Computed values

Crystal  Symmetry  Case  Functional  Remark  Result
4H-silicon carbide  P63mc  C-site Hf (HfC), 4H, 1×10²⁰ cm⁻³ of neutral Hf_C(h), relaxed off-center, Hf_i–V_C-like  HSE06 (partly with r2SCAN force constants) + T-matrix and Boltzmann transport  the same calculation in r2SCAN missed its lab check; from a small supercell, whose images affect the defect strongly  mean phonon-defect scattering rate at 2 THz (force-constant perturbation only) 0.74 ns⁻¹; mean phonon-defect scattering rate at 3 THz (force-constant perturbation only) 4.5 ns⁻¹; mean phonon-defect scattering rate at 4 THz (force-constant perturbation only) 23 ns⁻¹; mean phonon-defect scattering rate at 6 THz (force-constant perturbation only) 190 ns⁻¹; mean phonon-defect scattering rate at 8 THz (force-constant perturbation only) 210 ns⁻¹; mean phonon-defect scattering rate at 12 THz (force-constant perturbation only) 150 ns⁻¹
cubic diamond (carbon)  -  interstitial Fe (Fe_i), q = +1, 1 unpaired spin, defect density 1e20 cm⁻³, without phonon-carrier scattering  PBEsol (partly with r2SCAN force constants) + T-matrix and Boltzmann transport  the same calculation in r2SCAN missed its lab check on dopants that give free carriers; leaves out scattering by the defect's spin or reorientation; from a small supercell, whose images affect the defect strongly  mean phonon-defect scattering rate at 4 THz (force-constant perturbation only) 1.6 ns⁻¹; mean phonon-defect scattering rate at 6 THz (force-constant perturbation only) 11 ns⁻¹; mean phonon-defect scattering rate at 8 THz (force-constant perturbation only) 49 ns⁻¹; mean phonon-defect scattering rate at 12 THz (force-constant perturbation only) 250 ns⁻¹; mean phonon-defect scattering rate at 16 THz (force-constant perturbation only) 210 ns⁻¹; mean phonon-defect scattering rate at 24 THz (force-constant perturbation only) 200 ns⁻¹
wurtzite AlN  P63mc  S on N's site, charge +1, no free-carrier scattering, 1e20 defects/cm³  PBEsol (partly with r2SCAN force constants) + T-matrix and Boltzmann transport  the same calculation in r2SCAN missed its lab check on dopants that give free carriers; the defect's scattering is probably a little low  mean phonon-defect scattering rate at 2 THz (force-constant perturbation only) 0.17 ns⁻¹; mean phonon-defect scattering rate at 3 THz (force-constant perturbation only) 1.1 ns⁻¹; mean phonon-defect scattering rate at 4 THz (force-constant perturbation only) 5.7 ns⁻¹; mean phonon-defect scattering rate at 6 THz (force-constant perturbation only) 95 ns⁻¹; mean phonon-defect scattering rate at 8 THz (force-constant perturbation only) 91 ns⁻¹; mean phonon-defect scattering rate at 12 THz (force-constant perturbation only) 54 ns⁻¹
rutile tin dioxide  P42/mnm  Sn-site Na (NaSn), q = -3, n_def = 1 × 10²⁰ cm⁻³, no scattering by free carriers  HSE06 (partly with r2SCAN force constants) + T-matrix and Boltzmann transport  the same calculation in r2SCAN missed its lab check on dopants that give free carriers; the defect's scattering is probably a little low; the change in the bonds probably reaches beyond the atoms calculated  mean phonon-defect scattering rate at 1.5 THz (force-constant perturbation only) 1.4 ns⁻¹; mean phonon-defect scattering rate at 2 THz (force-constant perturbation only) 7.3 ns⁻¹; mean phonon-defect scattering rate at 3 THz (force-constant perturbation only) 83 ns⁻¹; mean phonon-defect scattering rate at 4 THz (force-constant perturbation only) 110 ns⁻¹; mean phonon-defect scattering rate at 6 THz (force-constant perturbation only) 180 ns⁻¹; mean phonon-defect scattering rate at 8 THz (force-constant perturbation only) 120 ns⁻¹
α-gallium oxide  -  Ga-site B (BGa), neutral, B relaxed off-center, defect concentration 1 × 10²⁰ cm⁻³  PBEsol (partly with r2SCAN force constants) + T-matrix and Boltzmann transport  the same calculation in r2SCAN missed its lab check; the change in the bonds probably reaches beyond the atoms calculated  mean phonon-defect scattering rate at 1.5 THz (force-constant perturbation only) 2.9 ns⁻¹; mean phonon-defect scattering rate at 2 THz (force-constant perturbation only) 11 ns⁻¹; mean phonon-defect scattering rate at 3 THz (force-constant perturbation only) 130 ns⁻¹; mean phonon-defect scattering rate at 4 THz (force-constant perturbation only) 100 ns⁻¹; mean phonon-defect scattering rate at 6 THz (force-constant perturbation only) 120 ns⁻¹; mean phonon-defect scattering rate at 8 THz (force-constant perturbation only) 130 ns⁻¹
BN  F-43m  interstitial O, charge -2, no free-carrier scattering, 1e20 defects/cm³  r2SCAN + T-matrix and Boltzmann transport  this method missed its lab check on dopants that give free carriers; the defect's scattering is probably a little low  mean phonon-defect scattering rate at 3 THz (force-constant perturbation only) 1.0 ns⁻¹; mean phonon-defect scattering rate at 4 THz (force-constant perturbation only) 3.4 ns⁻¹; mean phonon-defect scattering rate at 6 THz (force-constant perturbation only) 19 ns⁻¹; mean phonon-defect scattering rate at 8 THz (force-constant perturbation only) 67 ns⁻¹; mean phonon-defect scattering rate at 12 THz (force-constant perturbation only) 330 ns⁻¹; mean phonon-defect scattering rate at 16 THz (force-constant perturbation only) 260 ns⁻¹
α-Al2O3  R-3c  interstitial P, charge +3, no free-carrier scattering, 1e20 defects/cm³  r2SCAN + T-matrix and Boltzmann transport  this method missed its lab check on dopants that give free carriers; the defect's scattering is probably a little low  mean phonon-defect scattering rate at 2 THz (force-constant perturbation only) 1.5 ns⁻¹; mean phonon-defect scattering rate at 3 THz (force-constant perturbation only) 8.8 ns⁻¹; mean phonon-defect scattering rate at 4 THz (force-constant perturbation only) 37 ns⁻¹; mean phonon-defect scattering rate at 6 THz (force-constant perturbation only) 330 ns⁻¹; mean phonon-defect scattering rate at 8 THz (force-constant perturbation only) 310 ns⁻¹; mean phonon-defect scattering rate at 12 THz (force-constant perturbation only) 280 ns⁻¹
indium gallium zinc oxide  R3m  Ga-site vanadium, ordered approximant, net defect charge +2 e, 1×10²⁶ defects/m³, e-ph scattering omitted  PBEsol (partly with r2SCAN force constants) + T-matrix and Boltzmann transport  the same calculation in r2SCAN missed its lab check on dopants that give free carriers; the defect's scattering is probably a little low; the real, disordered material conducts heat much less well  mean phonon-defect scattering rate at 0.5 THz (force-constant perturbation only) 0.013 ns⁻¹; mean phonon-defect scattering rate at 1 THz (force-constant perturbation only) 0.17 ns⁻¹; mean phonon-defect scattering rate at 1.5 THz (force-constant perturbation only) 0.76 ns⁻¹; mean phonon-defect scattering rate at 2 THz (force-constant perturbation only) 2.9 ns⁻¹; mean phonon-defect scattering rate at 3 THz (force-constant perturbation only) 27 ns⁻¹; mean phonon-defect scattering rate at 4 THz (force-constant perturbation only) 53 ns⁻¹
indium phosphide  -  interstitial Si (Si_i), q = +2, n_def = 1 × 10²⁰ cm⁻³, no scattering by free carriers  r2SCAN + T-matrix and Boltzmann transport  this method missed its lab check on dopants that give free carriers; the defect's scattering is probably a little low  mean phonon-defect scattering rate at 0.5 THz (force-constant perturbation only) 0.010 ns⁻¹; mean phonon-defect scattering rate at 1 THz (force-constant perturbation only) 0.58 ns⁻¹; mean phonon-defect scattering rate at 1.5 THz (force-constant perturbation only) 17 ns⁻¹; mean phonon-defect scattering rate at 2 THz (force-constant perturbation only) 72 ns⁻¹; mean phonon-defect scattering rate at 3 THz (force-constant perturbation only) 130 ns⁻¹
beta-silicon nitride  P63/m  Si-site Sn (SnSi), with 1 × 10²⁰ cm⁻³ of charge-neutral defects  r2SCAN + T-matrix and Boltzmann transport  this method missed its lab check; this method makes the pure crystal's conductivity far too high  mean phonon-defect scattering rate at 2 THz (force-constant perturbation only) 0.43 ns⁻¹; mean phonon-defect scattering rate at 3 THz (force-constant perturbation only) 6.0 ns⁻¹; mean phonon-defect scattering rate at 4 THz (force-constant perturbation only) 10 ns⁻¹; mean phonon-defect scattering rate at 6 THz (force-constant perturbation only) 85 ns⁻¹; mean phonon-defect scattering rate at 8 THz (force-constant perturbation only) 130 ns⁻¹; mean phonon-defect scattering rate at 12 THz (force-constant perturbation only) 97 ns⁻¹
wurtzite ZnO  P63mc  Be on Zn's site, neutral, 1e20 defects/cm³  PBEsol (partly with r2SCAN force constants) + T-matrix and Boltzmann transport  the same calculation in r2SCAN missed its lab check  mean phonon-defect scattering rate at 1.5 THz (force-constant perturbation only) 1.4 ns⁻¹; mean phonon-defect scattering rate at 2 THz (force-constant perturbation only) 3.6 ns⁻¹; mean phonon-defect scattering rate at 3 THz (force-constant perturbation only) 26 ns⁻¹; mean phonon-defect scattering rate at 4 THz (force-constant perturbation only) 42 ns⁻¹
silicon  -  interstitial Cr (Cr_i), q = +1, S = 5/2, without phonon–carrier scattering, n_def = 1×10²⁰ cm⁻³  PBEsol (partly with r2SCAN force constants) + T-matrix and Boltzmann transport  the same calculation in r2SCAN missed its lab check on dopants that give free carriers; leaves out scattering by the defect's spin or reorientation  mean phonon-defect scattering rate at 1 THz (force-constant perturbation only) 0.0075 ns⁻¹; mean phonon-defect scattering rate at 1.5 THz (force-constant perturbation only) 0.038 ns⁻¹; mean phonon-defect scattering rate at 2 THz (force-constant perturbation only) 0.14 ns⁻¹; mean phonon-defect scattering rate at 3 THz (force-constant perturbation only) 6.0 ns⁻¹; mean phonon-defect scattering rate at 4 THz (force-constant perturbation only) 40 ns⁻¹; mean phonon-defect scattering rate at 6 THz (force-constant perturbation only) 70 ns⁻¹
cubic boron arsenide  -  As-site Sn (SnAs), q = -1, n_def = 1 × 10²⁰ cm⁻³, no scattering by free carriers  PBEsol (partly with r2SCAN force constants) + T-matrix and Boltzmann transport  the same calculation in r2SCAN missed its lab check on dopants that give free carriers  mean phonon-defect scattering rate at 1.5 THz (force-constant perturbation only) 0.021 ns⁻¹; mean phonon-defect scattering rate at 2 THz (force-constant perturbation only) 0.068 ns⁻¹; mean phonon-defect scattering rate at 3 THz (force-constant perturbation only) 0.64 ns⁻¹; mean phonon-defect scattering rate at 4 THz (force-constant perturbation only) 9.2 ns⁻¹; mean phonon-defect scattering rate at 6 THz (force-constant perturbation only) 15 ns⁻¹; mean phonon-defect scattering rate at 8 THz (force-constant perturbation only) 7.9 ns⁻¹
gallium phosphide  -  interstitial O (O_i), with 1 × 10²⁰ cm⁻³ of charge-neutral defects  r2SCAN + T-matrix and Boltzmann transport  this method missed its lab check; rough, as an atom is too loosely held to be harmonic  mean phonon-defect scattering rate at 0.5 THz (force-constant perturbation only) 0.0023 ns⁻¹; mean phonon-defect scattering rate at 1 THz (force-constant perturbation only) 0.11 ns⁻¹; mean phonon-defect scattering rate at 1.5 THz (force-constant perturbation only) 88 ns⁻¹; mean phonon-defect scattering rate at 2 THz (force-constant perturbation only) 9.2 ns⁻¹; mean phonon-defect scattering rate at 3 THz (force-constant perturbation only) 41 ns⁻¹
zinc-blende Ge0.5Si0.5  F-43m  interstitial Zn (Zn_i), ordered approximant, 1×10²⁶ neutral defects/m³  PBEsol (partly with r2SCAN force constants) + T-matrix and Boltzmann transport  the same calculation in r2SCAN missed its lab check; from a small supercell, whose images affect the defect strongly; the real, disordered material conducts heat much less well  mean phonon-defect scattering rate at 0.5 THz (force-constant perturbation only) 0.014 ns⁻¹; mean phonon-defect scattering rate at 1 THz (force-constant perturbation only) 0.22 ns⁻¹; mean phonon-defect scattering rate at 1.5 THz (force-constant perturbation only) 1.4 ns⁻¹; mean phonon-defect scattering rate at 2 THz (force-constant perturbation only) 17 ns⁻¹; mean phonon-defect scattering rate at 3 THz (force-constant perturbation only) 41 ns⁻¹; mean phonon-defect scattering rate at 4 THz (force-constant perturbation only) 28 ns⁻¹
germanium  -  substitutional Ga impurity (GaGe), q = -1, n_def = 1 × 10²⁰ cm⁻³, no scattering by free carriers  HSE06 (partly with r2SCAN force constants) + T-matrix and Boltzmann transport  the same calculation in r2SCAN missed its lab check on dopants that give free carriers  mean phonon-defect scattering rate at 0.5 THz (force-constant perturbation only) 0.0031 ns⁻¹; mean phonon-defect scattering rate at 1 THz (force-constant perturbation only) 0.053 ns⁻¹; mean phonon-defect scattering rate at 1.5 THz (force-constant perturbation only) 0.37 ns⁻¹; mean phonon-defect scattering rate at 2 THz (force-constant perturbation only) 5.6 ns⁻¹; mean phonon-defect scattering rate at 3 THz (force-constant perturbation only) 9.2 ns⁻¹; mean phonon-defect scattering rate at 4 THz (force-constant perturbation only) 3.6 ns⁻¹
zinc-blende aluminum phosphide  F-43m  Al-site As (AsAl), q = +2, n_def = 1 × 10²⁰ cm⁻³, no scattering by free carriers  HSE06 (partly with r2SCAN force constants) + T-matrix and Boltzmann transport  the same calculation in r2SCAN missed its lab check on dopants that give free carriers; the defect's scattering is probably a little low  mean phonon-defect scattering rate at 1 THz (force-constant perturbation only) 0.018 ns⁻¹; mean phonon-defect scattering rate at 1.5 THz (force-constant perturbation only) 0.12 ns⁻¹; mean phonon-defect scattering rate at 2 THz (force-constant perturbation only) 0.45 ns⁻¹; mean phonon-defect scattering rate at 3 THz (force-constant perturbation only) 5.7 ns⁻¹; mean phonon-defect scattering rate at 4 THz (force-constant perturbation only) 33 ns⁻¹; mean phonon-defect scattering rate at 6 THz (force-constant perturbation only) 30 ns⁻¹
indium arsenide  -  In-site Ga (GaIn), with 1 × 10²⁰ cm⁻³ of charge-neutral defects  r2SCAN + T-matrix and Boltzmann transport  this method missed its lab check; the host's gap nearly or wholly closes in this functional  mean phonon-defect scattering rate at 0.5 THz (force-constant perturbation only) 0.012 ns⁻¹; mean phonon-defect scattering rate at 1 THz (force-constant perturbation only) 0.42 ns⁻¹; mean phonon-defect scattering rate at 1.5 THz (force-constant perturbation only) 8.7 ns⁻¹; mean phonon-defect scattering rate at 2 THz (force-constant perturbation only) 15 ns⁻¹
cubic indium oxide  -  In-site As (AsIn), 1 × 10²⁰ cm⁻³ defects in the +2 charge state on S6 indium sites, excluding phonon scattering by free carriers  PBEsol (partly with r2SCAN force constants) + T-matrix and Boltzmann transport  the same calculation in r2SCAN missed its lab check on dopants that give free carriers; the defect's scattering is probably a little low  mean phonon-defect scattering rate at 0.5 THz (force-constant perturbation only) 0.012 ns⁻¹; mean phonon-defect scattering rate at 1 THz (force-constant perturbation only) 0.19 ns⁻¹; mean phonon-defect scattering rate at 1.5 THz (force-constant perturbation only) 1.0 ns⁻¹; mean phonon-defect scattering rate at 2 THz (force-constant perturbation only) 3.7 ns⁻¹; mean phonon-defect scattering rate at 3 THz (force-constant perturbation only) 41 ns⁻¹; mean phonon-defect scattering rate at 4 THz (force-constant perturbation only) 73 ns⁻¹